Calculated properties

## orthorhombic In4Pd2SrBa in Amm2, #38
r²SCAN results
interband contribution to ε2 at 3 eV: 11
interband contribution to ε2 at 5 eV: 4.2

## SrMg3Al8 in P3m1
r²SCAN results
⟨q_Bader⟩(Sr): 1.15 e
⟨q_Bader⟩(Mg): 1.50 e
⟨q_Bader⟩(Al): -0.71 e

## AcSeF in P63/mmc
r²SCAN results
hole effective mass in the ab plane: 1.2 m0
hole effective mass along c: 0.57 m0

## tetragonal Al3Au4AgY2 in P-4m2, #115
r²SCAN results
remark: elastically unstable
elastic constant C11: 105 GPa
elastic constant C12: 110 GPa
elastic constant C13: 103 GPa
elastic constant C33: 137 GPa
elastic constant C44: 24.4 GPa
elastic constant C66: 28.9 GPa

## V4Cr3Rh in P4/mmm
r²SCAN results
remark: metallic, and in good metals electrons carry most of the heat
K/μ: 1.59
vl: 6.07 km/s
sound velocity vT (shear mode): 3.55 km/s
mean acoustic wave velocity: 3.93 km/s
θ_Debye: 499 K
κ_min: 1.3 W/m·K

## tetragonal AuBaSb in I41md, #109
r2SCAN+rVV10 results
volume-normalized absorption cross section of a small nanosphere in water (400–700 nm): 16 μm²/μm³
volume-normalized absorption cross section of a small nanosphere in water (700–1350 nm): 2.3 μm²/μm³

## triclinic C12H11NO2 in P-1, #2
HSE06 results
calculated band-gap energy: 3.28 eV

## trigonal PdAg2K3F9 in P-3m1, #164
r²SCAN results
energy above the hull (EAH): 18 meV per atom
cohesion energy: 3.44 eV per atom
ρ_calc: 4.18 g/cm³

## L10 PtCo in P4/mmm, #123
r²SCAN results
principal component of the electric field gradient at the cobalt site: -5.28 ×10²¹ V/m²
EFG asymmetry parameter η at the Co site: 0.00
magnitude of e²qQ/h at the Co site: 53.6 MHz
highest Co NQR frequency: 11.5 MHz

## tetragonal CuIrLaSi2 in I-4m2, #119
r²SCAN results
interband ε2 averaged over 800–2500 nm: 34

## tetragonal PtVTa2 in P42/mmc, #131
r²SCAN results
plasma frequency: 2.78 eV
rms electron group velocity at EF: 2.48 ×10⁵ m/s
figure of merit ρ0λ: 18.2 ×10⁻¹⁶ Ω m²
lowest free-carrier plasma energy: 2.32 eV
highest plasma frequency ωp in any direction: 2.98 eV
resistivity scaling figure of merit ρλ for the best axis: 16.4 ×10⁻¹⁶ Ω m²

## HfNb2Al in P21/m
r²SCAN results
average Bader volume of Hf: 17.8 Å³
average Bader volume of Nb: 18.3 Å³
average Bader volume of Al: 20.3 Å³

## MnTi2S6 in P-3m1
r2SCAN+rVV10 shifted to the HSE06 gap results
long-wavelength refractive index: 3.79
electronic dielectric constant: 14.3
589 nm refractive index: 4.67
birefringence in the long-wavelength limit: 0.855
birefringence (λ = 589 nm): 1.406
absorption threshold for vertical transitions at α = 1 μm⁻¹: 1.10 eV

## tetragonal AuCuTi4 in P4/mmm, #123
r²SCAN results
interband contribution to ε2 at 0.5 eV: 73
interband contribution to ε2 at 0.75 eV: 51
interband contribution to ε2 at 1 eV: 32
interband contribution to ε2 at 1.25 eV: 34
interband contribution to ε2 at 1.5 eV: 33
interband contribution to ε2 at 2 eV: 28

## cubic Al2YLa in Fm-3m, #225
r²SCAN results
average Bader volume of La: 24.7 Å³
average Bader volume of Y: 18.3 Å³
average Bader volume of Al: 29.5 Å³

## tetragonal FeW8 in I4/mmm, #139
r²SCAN results
plasma frequency: 3.58 eV
rms electron group velocity at EF: 5.00 ×10⁵ m/s
figure of merit ρ0λ: 20.8 ×10⁻¹⁶ Ω m²
lowest free-carrier plasma energy: 3.52 eV
highest plasma frequency ωp in any direction: 3.69 eV
resistivity scaling figure of merit ρλ for the best axis: 19.1 ×10⁻¹⁶ Ω m²